Q: What does HSE06 give for RhAg2F8 (C2/m) (remark: doubtful)?
A: The calculated band gap is 0.54 eV.